Simulation summary

| Formula | Space group | System | Method | Remark | Result |
|---|---|---|---|---|---|
| hydrogen-occupied oxygen vacancy (one H) in a-In-Ga-Zn-O, metal atomic ratio In:Ga:Zn = 2:3:1 | - | charge 0, with H bonded to Zn at 1.72 Å, In at 1.93 Å, and 2.43 Å from the nearest O | DFT-r2SCAN | a learned potential made the glass | Bader charge of H -0.44 e |
| an O vacancy holding one H in amorphous In-Zn oxide (In:Zn = 2:1) | - | charge 0, with H bonded to Zn at 1.61 Å, Zn at 1.66 Å, and 2.54 Å from the nearest O | DFT-r2SCAN | a learned potential made the glass | Bader charge of H -0.43 e |
| hydrogen substituting for oxygen (H_O) in a-InGaZnO4 at a low density of 5.24 g/cm³ | - | charge 0, with H bonded to Ga at 1.61 Å, and 2.77 Å from the nearest O | DFT-r2SCAN | a learned potential made the glass | Bader charge of H -0.49 e |
| hexagonal gallium nitride (GaN) | P63mc | interstitial hydrogen at an extrinsic stacking fault (ESF) on the (0001) plane, charge +1 | DFT-r2SCAN | - | Bader charge of H at the lowest-energy site in or adjacent to the fault 0.24 e; separation between hydrogen and its closest atom at the energetically preferred site within or adjacent to the fault 1.009 angstrom; Bader charge of H far from the fault 0.24 e; H nearest-neighbour distance far from the fault plane 1.008 angstrom |
| H at an interstitial site in amorphous Ga-Zn oxide (Ga:Zn = 1:2 at. ratio) | - | charge 0, with H bonded to Zn at 1.62 Å, Zn at 1.69 Å, and 2.20 Å from the nearest O | DFT-r2SCAN | a learned potential made the glass | Bader charge of H -0.31 e |
| cubic nickel (Ni) | Fm-3m | interstitial H (H_i) diffusion, ferromagnetic, at the highest saddle for diffusion in three dimensions, H next to 3 Ni | RPBE | - | Bader charge on H -0.22 e; QTAIM atomic basin volume of H 2.8 Å3; local magnetic moment on H 0.01 μ_B; net magnetic moment change vs. the perfect lattice -0.8 μ_B |
| cubic ruthenium aluminide (RuAl) | Pm-3m | interstitial H (H_i) diffusion, at the highest saddle for diffusion in three dimensions, H next to 3 Ru and 2 Al | DFT-r2SCAN | - | Bader charge on H -0.57 e; QTAIM atomic basin volume of H 4.0 Å3 |
| O vacancy capturing one H in amorphous In-Ga-O (In:Ga = 3:1) | - | charge 0, with H bonded to Ga at 1.54 Å, and 2.26 Å from the nearest O | DFT-r2SCAN | a learned potential made the glass | Bader charge of H -0.39 e |